{"compound": "In5P2As2Sb", "space_group": "R3m", "method": "PBE+D3(BJ)", "enthalpy of formation [eV atom⁻¹]": -0.14}